Calculated properties

joegoldsteinite (manganese thiochromite)
functional: r²SCAN
mean combined spin moment of each Mn atom and the polarization it induces: 5 μ_B
mean combined spin moment of each Cr atom and the polarization it induces: 3 μ_B

BaMnO₄Rb (Pnma, No. 62)
functional: r2SCAN+U
mean combined spin moment of each Mn atom and the polarization it induces: 2 μ_B

In₅Mg₄Ti (P4/mmm, No. 123)
functional: r²SCAN
mean combined spin moment of each Ti atom and the polarization it induces: 1.22 μ_B

tetragonal strontium chromite
functional: r²SCAN
mean combined spin moment of each Cr atom and the polarization it induces: 1.93 μ_B

wolframite-type manganese molybdate (P2/c, No. 13)
functional: r2SCAN+U
mean combined spin moment of each Mn atom and the polarization it induces: 5 μ_B

CuGe₂MgO₆ (C2/c, No. 15)
functional: r2SCAN+U
mean combined spin moment of each Cu atom and the polarization it induces: 1 μ_B

Na6VBr6Cl2 (Fm-3m)
functional: r2SCAN+U+rVV10
mean combined spin moment of each V atom and the polarization it induces: 3 μ_B

Ir₂Ni₂W (C2/m, No. 12)
functional: r²SCAN
mean combined spin moment of each Ni atom and the polarization it induces: 0.38 μ_B

CrF₈Mn₂Sr (Cmmm, No. 65)
functional: r2SCAN+U
mean combined spin moment of each Mn atom and the polarization it induces: 5 μ_B
mean combined spin moment of each Cr atom and the polarization it induces: 4 μ_B

Ba2Fe2As2N (C2/m)
functional: r²SCAN
mean combined spin moment of each Fe atom and the polarization it induces: 3.48 μ_B

AsCoLi (P4/nmm, No. 129)
functional: r²SCAN
remark: With all its spins parallel, the crystal lies 9.1 meV per spin above this order in r2SCAN, which is far less than in the model. So its spins don't follow the model, and none of these values can be relied on
mean combined spin moment of each Co atom and the polarization it induces: 0.86 μ_B

Ba3CoRu2O9 (Cmcm)
functional: r²SCAN
mean combined spin moment of each Co atom and the polarization it induces: 3 μ_B
mean combined spin moment of each Ru atom and the polarization it induces: 2.71 μ_B